Computed values

According to DFT-HSE06, Na3 S2 Se2 V1 (space group Cmm2, orthorhombic) has a theoretical energy band gap of 2.76 eV. As measured, Al2Se3 (α) has a band gap of 3.1 eV. According to DFT (LDA), Al2Se3 (space group P3m1) has a theoretical energy band gap of 1.30 eV. At the HSEsol level, Mg1 O4 S1 (space group I41/amd, tetragonal) shows a theoretical energy band gap of 7.92 eV. At the DFT-r2SCAN level, C1 N2 Nb2 V1 (space group Amm2, orthorhombic) shows a theoretical energy band gap of 0.00 eV. According to WC+SOC, ZrTe2 (space group Fd-3m) has a theoretical energy band gap of 0.00 eV. According to DFT-r2SCAN, As4 Ca3 P2 Sr3 (space group P-62m, hexagonal) (on the lattice of Ba3Sr3As4P2) (remark: doubtful: the gap is so narrow that the bands may be crossed or inverted) has a theoretical energy band gap of 0.03 eV. According to TASK, In4PAsSb2 (space group I-42m) has a theoretical energy band gap of 0.36 eV. According to r2SCAN+rVV10, Al1 Ga3 Mg2 O8 (space group R3m, rhombohedral) (-2.25% biaxial strain in the (0001) plane, other dimensions held) has a theoretical energy band gap of 4.29 eV. According to DD-RSH-CAM, Ba1 Ca4 Te5 (space group I4/mmm, tetragonal) has a theoretical energy band gap of 2.54 eV. According to r2SCAN+SOC, Ag1 As1 Cl6 Cs1 (space group C2, monoclinic) (-0.5% uniaxial strain along [001]) has a theoretical energy band gap of 0.00 eV. At the DFT-HSE06 level, O6 S1 Si1 Sr1 (space group P312, trigonal) shows a theoretical energy band gap of 6.31 eV. At the MS-PBEl level, ZrGaAl2 (space group Fmmm) shows a theoretical energy band gap of 0.00 eV. At the GW (G₀W₀@r2SCAN) level, Ba2 Ca2 Ge1 S8 Si1 (space group Pm, monoclinic) shows a theoretical energy band gap of 4.31 eV. According to DFT-HSE06, Li3LaBi2 (space group P-3m1) has a theoretical energy band gap of 0.30 eV. According to DFT-HSE06, In1 Ru1 Zr2 (space group P4/mmm, tetragonal) (on the lattice of Zr2FeIn) (remark: doubtful: it relaxed to a cell whose proportions differ from the given one's by over 8%) has a theoretical energy band gap of 0.00 eV. According to DFT-r2SCAN, Mg2 Pb2 S5 Sn1 (space group R3m, rhombohedral) (at 3 GPa) has a theoretical energy band gap of 0.34 eV. At the DFT-HSE06 level, XA-type Fe2CoSi (+1.5% biaxial strain in the (001) plane, other dimensions held) shows a theoretical energy band gap of 0.00 eV. At the DFT-r2SCAN level, As1 B2 Sb1 (space group P-4m2, tetragonal) shows a theoretical energy band gap of 0.95 eV. At the DD-r2SCANH+SOC level, NaBiSe2 (space group R-3m) shows a theoretical energy band gap of 1.28 eV. At the TPSSh level, Cu2 Hg1 S2 Se1 Si1 Te1 (space group Cm, monoclinic) (-1.5% uniaxial strain along [100]) shows a theoretical energy band gap of 1.00 eV. At the DFT-HSE06 level, In2 S1 Se2 (space group Cc, monoclinic) shows a theoretical energy band gap of 1.95 eV. According to DFT-PBEsol, B1 In1 Sb2 (space group P-4m2, tetragonal) (-1.6% uniaxial strain along [001]) has a theoretical energy band gap of 0.00 eV. According to DFT-HSE06, Ga2GeO5 (space group Cmcm) has a theoretical energy band gap of 4.57 eV. According to DFT-HSE06, Ca3 O4 Sr1 (space group Cmmm, orthorhombic) has a theoretical energy band gap of 5.06 eV. At the DFT-PBEsol level, TiReSeTe3 (space group P3m1) (on the lattice of TiZrSeTe3) shows a theoretical energy band gap of 0.00 eV. At the DFT-HSE06 level, Ag1 As1 Sc2 Se2 (space group I-4m2, tetragonal) (+1% uniaxial strain along [100]) shows a theoretical energy band gap of 1.92 eV. At the DFT-HSE06 level, Hf1 O3 Zn1 (space group R3c, rhombohedral) (+1.5% uniaxial strain along [1-100], other dimensions held) shows a theoretical energy band gap of 5.25 eV. According to PBEsol+SOC, Hf1 Mg1 Pt1 Zn1 (space group F-43m, cubic) (at 5 GPa) has a theoretical energy band gap of 0.00 eV. At the DFT-HSE06 level, Pd4CuGaAs (space group P4/mmm) shows a theoretical energy band gap of 0.00 eV. According to DFT-HSE06, BaNdN (space group P4/nmm) has a theoretical energy band gap of 0.00 eV. According to DFT-HSE06, Ga1 Mg1 (space group P-6m2, hexagonal) has a theoretical energy band gap of 0.00 eV. At the DFT-HSE06 level, Sc4AsSe3 (space group Cmmm) shows a theoretical energy band gap of 0.00 eV.